Simulation summary

With r2SCAN+rVV10, we obtain for an O vacancy near the interface of GeO2 on Ge(001) (0.6 Å into the amorphous GeO2 from interface 1, total charge 0, reaction: among the atoms of Ge-Ge + HCl, a step that breaks Ge-Ge and O-H and forms Ge-Cl, Ge-O, Ge-H and Ge-O) (remark: one path at one site in one model; may include a change elsewhere in the stack; not checked against measurements) a ΔEIS vs. neutral site + HCl(g) of 0.41 eV and an EFS relative to neutral site + HCl(g) of -1.26 eV.